Computed values

Within r2SCAN+rVV10, P63/mmc WB2(0001) on R-3m NiBr2(0001) is found to have a shortest distance across of 2.66 Å and an interface dipole of -0.0192 eV.

I4/mmm TiAl$_{3}$(112) on top of Pna2$_{1}$ ZnSiN$_{2}$(010) was studied in r2SCAN+rVV10, where its shortest distance across equals 1.96 Å and its interface dipole equals -0.0700 eV.

P$\bar{6}$m2 WC(10$\bar{1}$0) on top of Cc Cu$_{2}$SiS$_{3}$(010) was studied in r2SCAN+rVV10, where its shortest distance across equals 1.80 Å and its interface dipole equals 0.533 eV.

Within r2SCAN+rVV10, Pm$\bar{3}$m PrCd(100) on top of R$\bar{3}$m Ba$_{3}$Nb$_{2}$O$_{8}$(01$\bar{1}$2) is found to have a shortest distance across of 2.25 Å and an interface dipole of 0.942 eV.

P6/mmm NbB$_{2}$(10$\bar{1}$1) on top of F$\bar{4}$3m SiC(110) was studied in r2SCAN+rVV10, where its shortest distance across equals 2.12 Å and its interface dipole equals -1.07 eV.

Within r2SCAN+rVV10, Im$\bar{3}$m W(110) on top of P2$_{1}$/c LaVO$_{4}$(011) is found to have a shortest distance across of 2.06 Å and an interface dipole of 1.17 eV.

Within r2SCAN+rVV10, Fm$\bar{3}$m LaH$_{2}$(111) on top of Pnnm RuSb$_{2}$(101) is found to have a shortest distance across of 2.94 Å and an interface dipole of -2.12 eV.

Fm-3m Ag(100) on Fddd Sc2Se3(111) was studied in r2SCAN+rVV10, where its shortest distance across equals 2.64 Å and its interface dipole equals -0.877 eV.

Within r2SCAN+rVV10, Pm-3m RuAl(110) on R-3m KNdTe2(10-14), fit 2 is found to have a shortest distance across of 2.65 Å and an interface dipole of 1.13 eV.

Fm-3m Al(100) on Fd-3m C(100) was studied in r2SCAN+rVV10, where its shortest distance across equals 1.96 Å.

Within r2SCAN+rVV10, Fm$\bar{3}$m NiSi$_{2}$(110) on top of Pmc2$_{1}$ AlGaN$_{2}$(100) [wurtzite (11-20)] is found to have a shortest distance across of 1.81 Å and an interface dipole of 0.703 eV.

Within r2SCAN+rVV10, P6$_{3}$/mmc Zr(0001) on top of P$\bar{4}$m2 Si$_{3}$Ge(110) [diamond structure (100)] is found to have a shortest distance across of 2.56 Å and an interface dipole of -0.288 eV.